Simulation summary

- a-In-Zn-O (cation ratio In:Zn = 1:1), O vacancy (charge +1; the missing O was bonded to 3 In and 1 Zn; nearest metals Zn at 1.8 Å, In at 2.1 Å, In at 2.1 Å, In at 2.9 Å and In at 3.1 Å): HSE06 (remark: not checked against measurements; a learned potential made the glass; it may ionize in a larger cell) E(q) − [E(q+1) + E(q−1)]/2 (positive means charge state q is never stable) 0.30 eV
- amorphous Ga2O3, O vacancy holding one H (charge 0; as H on metal; the missing O was bonded to 3 Ga; nearest metals Ga at 1.7 Å, Ga at 2.0 Å, Ga at 2.2 Å, Ga at 3.0 Å and Ga at 3.4 Å): HSE06 (remark: not checked against measurements; a learned potential made the glass) E(q) − [E(q+1) + E(q−1)]/2 (positive means charge state q is never stable) 1.41 eV
- In-Ga-Zn oxide (amorphous, 1:3:6 metal atomic ratio), O vacancy (charge +1; the missing O was bonded to 2 Ga and 1 Zn; nearest metals Ga at 1.8 Å, Zn at 2.2 Å, Ga at 2.3 Å, Zn at 3.1 Å and Ga at 3.1 Å): HSE06 (remark: not checked against measurements; a learned potential made the glass; it may ionize in a larger cell) E(q) − [E(q+1) + E(q−1)]/2 (positive means charge state q is never stable) 0.67 eV
- amorphous Ga-Zn oxide (Ga:Zn = 1:5), O vacancy (charge +1; the missing O was bonded to 4 Zn; nearest metals Zn at 1.8 Å, Zn at 2.1 Å, Zn at 2.3 Å, Zn at 2.5 Å and Zn at 3.4 Å): HSE06 (remark: not checked against measurements; a learned potential made the glass) E(q) − [E(q+1) + E(q−1)]/2 (positive means charge state q is never stable) 0.53 eV
- a-In-Zn-O (cation ratio In:Zn = 1:2), O vacancy (charge +1; the missing O was bonded to 1 In and 2 Zn; nearest metals Zn at 1.9 Å, Zn at 1.9 Å, In at 2.1 Å, Zn at 3.3 Å and Zn at 3.4 Å): HSE06 (remark: not checked against measurements; a learned potential made the glass) E(q) − [E(q+1) + E(q−1)]/2 (positive means charge state q is never stable) 1.00 eV
- low-density non-crystalline InGaZnO4 (mass density 5.53 g/cm³), O vacancy (charge +1; the missing O was bonded to 2 In and 1 Zn; nearest metals In at 2.1 Å, In at 2.1 Å, Zn at 2.7 Å, Zn at 3.6 Å and Zn at 3.7 Å): HSE06 (remark: not checked against measurements; a learned potential made the glass; it may ionize in a larger cell) E(q) − [E(q+1) + E(q−1)]/2 (positive means charge state q is never stable) 0.28 eV
- In-Ga-Zn oxide (amorphous, 3:1:1 metal atomic ratio), O vacancy (charge +1; the missing O was bonded to 3 In; nearest metals In at 1.9 Å, In at 2.1 Å, In at 2.7 Å, Zn at 3.2 Å and In at 3.6 Å): HSE06 (remark: not checked against measurements; a learned potential made the glass) E(q) − [E(q+1) + E(q−1)]/2 (positive means charge state q is never stable) 1.04 eV
- amorphous In-Ga oxide (In:Ga = 1:1), O vacancy (charge +1; the missing O was bonded to 1 In and 2 Ga; nearest metals Ga at 1.7 Å, Ga at 1.7 Å, In at 2.6 Å, In at 3.6 Å and In at 3.9 Å): HSE06 (remark: not checked against measurements; a learned potential made the glass) E(q) − [E(q+1) + E(q−1)]/2 (positive means charge state q is never stable) 1.86 eV
- a-In-Ga-O (cation ratio In:Ga = 2:1), O vacancy (charge +1; the missing O was bonded to 4 In; nearest metals In at 2.1 Å, In at 2.2 Å, In at 2.3 Å, In at 2.7 Å and Ga at 3.6 Å): HSE06 (remark: not checked against measurements; a learned potential made the glass) E(q) − [E(q+1) + E(q−1)]/2 (positive means charge state q is never stable) 0.67 eV
- In-Ga-Zn oxide (amorphous, 1:1:4 metal atomic ratio), O vacancy (charge +1; the missing O was bonded to 4 Zn; nearest metals Zn at 1.9 Å, Zn at 2.1 Å, Zn at 2.3 Å, Zn at 3.1 Å and In at 3.5 Å): HSE06 (remark: not checked against measurements; a learned potential made the glass) E(q) − [E(q+1) + E(q−1)]/2 (positive means charge state q is never stable) 1.24 eV
- a-Ga-Zn-O (cation ratio Ga:Zn = 2:1), O vacancy (charge +1; the missing O was bonded to 2 Ga and 1 Zn; nearest metals Ga at 1.5 Å, Zn at 2.3 Å, Ga at 2.4 Å, Ga at 3.0 Å and Ga at 3.1 Å): HSE06 (remark: not checked against measurements; a learned potential made the glass) E(q) − [E(q+1) + E(q−1)]/2 (positive means charge state q is never stable) 0.98 eV
- In-Ga-Zn oxide (amorphous, 1:1:2 metal atomic ratio), O vacancy (charge +1; the missing O was bonded to 1 In, 1 Ga and 2 Zn; nearest metals Ga at 1.7 Å, Zn at 2.2 Å, In at 2.4 Å, Zn at 2.9 Å and Ga at 3.2 Å): HSE06 (remark: not checked against measurements; a learned potential made the glass) E(q) − [E(q+1) + E(q−1)]/2 (positive means charge state q is never stable) 0.80 eV
- In-Ga-Zn oxide (amorphous, 1:2:1 metal atomic ratio), O vacancy (charge +1; the missing O was bonded to 3 In and 1 Ga; nearest metals In at 2.4 Å, In at 2.4 Å, In at 2.6 Å, Ga at 2.9 Å and Zn at 3.1 Å): HSE06 (remark: not checked against measurements; a learned potential made the glass; it may ionize in a larger cell) E(q) − [E(q+1) + E(q−1)]/2 (positive means charge state q is never stable) 0.76 eV
- a-In-Zn-O (cation ratio In:Zn = 2:1), O vacancy holding one H (charge 0; as H on metal; the missing O was bonded to 2 In and 1 Zn; nearest metals In at 2.0 Å, In at 2.0 Å, Zn at 3.0 Å, Zn at 3.3 Å and In at 3.7 Å): HSE06 (remark: not checked against measurements; a learned potential made the glass; it may ionize in a larger cell) E(q) − [E(q+1) + E(q−1)]/2 (positive means charge state q is never stable) 0.67 eV
- In-Ga-Zn oxide (amorphous, 1:3:2 metal atomic ratio), O vacancy (charge +1; the missing O was bonded to 3 Ga; nearest metals Ga at 1.7 Å, Ga at 1.8 Å, Ga at 1.9 Å, Zn at 3.5 Å and Zn at 3.5 Å): HSE06 (remark: not checked against measurements; a learned potential made the glass) E(q) − [E(q+1) + E(q−1)]/2 (positive means charge state q is never stable) 1.51 eV
- a-In-Ga-O (cation ratio In:Ga = 1:5), O vacancy holding one H (charge 0; as H on metal; the missing O was bonded to 3 Ga; nearest metals Ga at 1.8 Å, Ga at 2.0 Å, Ga at 2.7 Å, Ga at 3.1 Å and Ga at 3.4 Å): HSE06 (remark: not checked against measurements; a learned potential made the glass) E(q) − [E(q+1) + E(q−1)]/2 (positive means charge state q is never stable) 0.75 eV